formula & case & method & remark & result \\
\hline
N at the Σ5 (001) twist boundary in face-centred cubic Rh & A = 0.72 nm² per solute & r²SCAN & only its sign was checked against measurements & solute-induced change in the work of separation per solute atom in the Rice-Wang model, lowest-energy site on either fracture surface (negative = embrittling) -1.33 eV; change in work of separation per unit area (solute at its most stable site on either fracture surface) -0.30 J/m² \\
substitutional Ti on an Si site at the coincidence interface between tetragonal MoSi$_2$(110) and Si-terminated cubic 3C-SiC(111) & 0.71 nm² of interface per solute atom, surface cell ratio 4:9, relative rotation 0.1°, residual SiC strain -2% / -2.3% & GGA-PBEsol & the same calculation in r2SCAN missed its lab check; an idealized interface, with no sites tried inside the SiC; includes a transfer of charge that parted faces wouldn't have & solute-induced change in the work of separation per solute atom in the Rice-Wang model, solute on the SiC side after fracture (negative = embrittling) 2.19 eV \\
Sb at a Σ = 19 (116)[1$\bar{1}$0] symmetric tilt GB in body-centred cubic Mo & A = 0.61 nm² per solute & r²SCAN & only its sign was checked against measurements & solute-induced change in the work of separation per solute atom in the Rice-Wang model, solute staying where cleavage leaves it (negative = embrittling) -1.41 eV; change in work of separation per area, solute retained at the site exposed by cleavage -0.37 J/m² \\
interstitial O at the coincidence interface of RhAl(110) with O-terminated α-quartz SiO2(0001) & 1.25 nm² of interface per solute atom, surface cell ratio 10:6, relative rotation 0°, residual SiO$_2$ strain 0.9% / -1.1% & r²SCAN & this method missed its lab check; an idealized interface, with no sites tried inside the SiO2; the partner has distorted; the conductor would break within itself first; the fracture surfaces are metastable; the bare oxygen-rich face may have a lower form & solute-induced change in the work of separation per solute atom in the Rice-Wang model, solute on the RhAl side after fracture (negative = embrittling) -1.76 eV; change in Griffith work of interfacial separation due to the solute, per unit area, solute on the RhAl free surface after cleavage -0.22 J/m² \\
interstitial F at the coincidence interface of C54 TiSi2(001) with N-terminated wurtzite AlN(000-1) & area per solute 0.79 nm², commensurate at 4:9 surface cells, twist angle of 0.1°, in-plane strains of 2.5% and 1.9% in AlN, lattice axes labelled a < b < c & r²SCAN & this method missed its lab check; an idealized interface, with no sites tried inside the AlN; the fracture surfaces are metastable; a lower, rearranged form on a fracture surface isn't counted; the conductor would break within itself first & solute-induced change in the work of separation per solute atom in the Rice-Wang model, solute on the TiSi$_2$ side after fracture (negative = embrittling) -1.81 eV; change in Griffith work of interfacial separation due to the solute, per unit area, solute on the TiSi$_2$ free surface after cleavage -0.37 J/m² \\
B substituting for Si at the coincidence interface of Si-terminated CoSi2(111) with bcc Ta(110) & one solute atom per 1.22 nm², matched at 5:8 surface cells, rotated by 24.7°, Ta strained by 0.5% and -1.5% & GGA-PBEsol & the same calculation in r2SCAN missed its lab check; an idealized interface, with no sites tried inside the Ta; the conductor would break within itself first & Rice-Wang change in work of separation per solute atom, solute on the Ta fracture surface (negative if embrittling) 1.14 eV \\
Hf impurity at the Σ9 (221)[1$\bar{1}$0] symmetric tilt grain boundary in face-centered cubic Cu & A = 0.77 nm² per solute & RPBE & only its sign in r2SCAN was checked against measurements & solute-induced change in the work of separation per solute atom in the Rice-Wang model, solute staying where cleavage leaves it (negative = embrittling) 0.72 eV \\
C on the Si site at the coincidence interface between tetragonal WSi$_2$(110) and N-terminated TiN(111) & 0.71 nm² of interface per solute atom, surface cell ratio 4:9, relative rotation 0.2°, residual TiN strain 1.2% / 0.4% & RPBE & the same calculation in r2SCAN missed its lab check; an idealized interface, with no sites tried inside the TiN; the fracture surfaces are metastable & solute-induced change in the work of separation per solute atom in the Rice-Wang model, solute on the WSi$_2$ side after fracture (negative = embrittling) -0.07 eV \\